Calculated properties

CsRbPdH4 [Pmmm] by LC-ωPBE => calculated minimum direct energy gap 7.808 eV, G_VRH 8.04 GPa, polycrystalline Young's modulus (Hill) 20.16 GPa, Poisson's ratio (Voigt–Reuss–Hill average) 0.253, polycrystalline P-wave velocity 2.670 km s⁻¹, S-wave velocity of the polycrystalline material 1.535 km s⁻¹
ordered Sc0.5In0.5N [I4_1/amd], (001) biaxial strain, ε = -0.75% by HSE06 => calculated minimum direct energy gap 2.777 eV
Si2C [I-4m2] by GFN1-xTB (tight binding) => calculated minimum direct energy gap 0.642 eV
SiGe [P-6m2] by r2SCANh => calculated minimum direct energy gap 1.064 eV
SrAg2S2 [P-3m1] by HISS+SOC => calculated minimum direct energy gap 2.320 eV, mh* (harmonic average over directions) 0.533 m_0, G_VRH 28.68 GPa, polycrystalline Young's modulus (Hill) 74.19 GPa, elastic modulus C11 101.4 GPa, elastic modulus C12 40.47 GPa
ZnAl2S4 [R-3m] by evGW0@r2SCAN => calculated minimum direct energy gap 3.168 eV
Pt4S3Se3Te2 [P3m1], on the lattice of Hf4S3Se3Te2 by HSE06 (remark: doubtful: the gap is so narrow that the bands may be crossed or inverted) => calculated minimum direct energy gap 0.977 eV
Ga2Al3P3As2 [R3m], (0001) biaxial strain, ε = +0.5% by HSE06 => calculated minimum direct energy gap 2.195 eV